EAM (force field) gives monoclinic Fe-Co-Pd compound Fe2Co5Pd5 in C2/m a Voigt–Reuss–Hill shear modulus of 55.36 GPa, a Hill-averaged Young's modulus of 150.9 GPa, a highest zone-center phonon frequency of the computed cell of 254.3 cm^-1, a Poisson's ratio νH in the Hill approximation of 0.363, a polycrystalline longitudinal sound velocity of 5.057 km/s and a polycrystalline shear wave velocity of 2.347 km/s. r²SCAN+D3(BJ) gives orthorhombic Ti-V compound TiV5 (100) in Cmmm (8.6 Å film) a D(E) averaged from about 0.2 eV below to about 0.2 eV above EF of 1.538 states/eV per atom.